Simulation summary

Formula  Space group  Method  Remark  Result
LaCrO4  I41/amd  r2SCAN+U  the crystal is unstable  exothermicity of the reaction with ice 0.52 eV per molecule
sillimanite (Al2SiO5)  Pnma  DFT (r2SCAN)  -  exothermicity of the reaction with ice 0.29 eV per molecule; first-step mass uptake from ice 11.1 %
MgCrP2O7  P-1  r2SCAN+U  the crystal is unstable  exothermicity of the reaction with ice 0.49 eV per molecule